Simulation summary

Within HSE, monoclinic LiAuP2 (space group C2/m, monoclinic) is found to have a computed smallest direct gap of 2.106 eV.
Within PET-MAD-S 1.6 (machine-learned potential), tetragonal Nb3Cu2 (space group I4/mmm, tetragonal) (remark: without LO-TO splitting) is found to have a highest zone-center phonon frequency of 226 cm⁻¹.
A (010) slab of monoclinic RbGaP (space group C2/m, monoclinic) (9.9 Å thick) was studied in HSE, where its ionization potential equals 2.50 eV.
Neutral antisite nitrogen on the carbon sublattice (N(C)) (site 1 of 4) in monoclinic Hf6NbC4N3 (space group Cm, monoclinic) (42 atoms/cell) was studied in GGA-PBEsol, where its density of states within about 0.4 eV of the Fermi level equals 0.222 states/eV per atom.
Within r²SCAN+SOC, Ti4NbC3N2 (space group R-3m) is found to have a density of states within about 0.4 eV of the Fermi level of 0.297 states/eV per atom.
Within r²SCAN, tetragonal Zn12In (space group I4/mmm, tetragonal) is found to have a lattice constant a of 8.925 Å and a lattice constant c of 5.092 Å.
Within HSE, the (001) surface of Ti3MoPt (space group Cmcm) (4.4 Å film) is found to have a work function of 4.31 eV.
A neutral Nb vacancy (site 2 of 7) in Ta3Nb13 (space group Amm2) (32-atom cell, Ta-rich) was studied in PET-OMat-S (machine-learned potential), where its formation energy equals 2.64 eV.
Within r²SCAN, the (11-20) surface of Ba2Pt (space group R-3m) (11.3 Å film) is found to have a work function of 2.23 eV.
Within BEEF-vdW, a manganese-on-copper substitution (Mn(Cu)) in cubic CuSbSe (space group P2_13, cubic) (12.5% Mn doping) is found to have a density of states within about 0.4 eV of the Fermi level of 0.435 states/eV per atom, a spin polarisation near the Fermi level of -18.92 %, a net spin moment of the cell of 1.732 μB and a largest spin moment on one atom of 2.294 μB.
Within optB88-vdW, the (100) surface of RhPtNi2 (space group I-4m2) (7.3 Å film) is found to have a net magnetic moment of 0.49 μB per atom.
A (010) slab of monoclinic YZr5N6 (space group C2/m, monoclinic) (4.9 Å thick) was studied in r²SCAN, where its work function equals 2.95 eV.